Simulation summary

compound; space group; system; theory; remark; result
RhAl; Pm-3m; vacancy-assisted silicon migration, Al sublattice, paired with V_Al, rich limits at the elemental references or the onset of spontaneous vacancy formation, other compounds not considered; RPBE on r2SCAN geometries; "the same calculation in r2SCAN missed its lab check; diffusion in real samples may be far faster"; "Rh-rich activation energy for diffusion via equilibrium vacancies 1.76 eV; Al-rich activation energy for diffusion via equilibrium vacancies 3.34 eV"
Zr; P6_3/mmc; vacancy-assisted gallium migration, on the Zr sublattice, in a pair with one Zr vacancy; RPBE on r2SCAN geometries; the same calculation in r2SCAN missed its lab check on differences between solutes; "intrinsic diffusion activation energy (equilibrium vacancies) 2.83 eV; Q at fixed vacancy concentration 0.78 eV"
OsAl; Pm-3m; vacancy-assisted hafnium migration, Al sublattice, paired with V_Al, rich limits at the elemental references or the onset of spontaneous vacancy formation, other compounds not considered; RPBE on r2SCAN geometries; "the same calculation in r2SCAN missed its lab check; diffusion in real samples may be far faster"; "Os-rich activation energy for diffusion via equilibrium vacancies 5.87 eV; Al-rich activation energy for diffusion via equilibrium vacancies 6.59 eV"
HfC; Fm-3m; Ge migration by the vacancy mechanism, on C's site, paired with a vacancy of C, rich limits set by the pure elements or spontaneous vacancies, ignoring other compounds; r2SCAN; "this method missed its lab check; diffusion in real samples may be far faster"; "Hf-rich activation energy for diffusion via equilibrium vacancies 3.47 eV; C-rich activation energy for diffusion via equilibrium vacancies 4.91 eV"
W2C; P-31m; Sb migration by the vacancy mechanism, on W's site, paired with a vacancy of W, rich limits set by the pure elements or spontaneous vacancies, ignoring other compounds; PBEsol on r2SCAN geometries; "the same calculation in r2SCAN missed its lab check; diffusion in real samples may be far faster"; "W-rich activation energy for diffusion via equilibrium vacancies 3.89 eV; C-rich activation energy for diffusion via equilibrium vacancies 3.79 eV"
ZrC; Fm-3m; vacancy-assisted bismuth migration, Zr sublattice, paired with V_Zr, rich limits at the elemental references or the onset of spontaneous vacancy formation, other compounds not considered; optB86b-vdW on r2SCAN geometries; "the same calculation in r2SCAN missed its lab check; an upper bound; a lower path may be missing; diffusion in real samples may be far faster"; "Zr-rich activation energy for diffusion via equilibrium vacancies 10.33 eV; C-rich activation energy for diffusion via equilibrium vacancies 9.14 eV"
Ru2Al3; I4/mmm; vacancy-assisted chromium migration, Al sublattice, paired with V_Al, rich limits at the elemental references or the onset of spontaneous vacancy formation, other compounds not considered; RPBE on r2SCAN geometries; "the same calculation in r2SCAN missed its lab check; an upper bound; diffusion in real samples may be far faster"; "Ru-rich activation energy for diffusion via equilibrium vacancies 2.34 eV; Al-rich activation energy for diffusion via equilibrium vacancies 3.46 eV"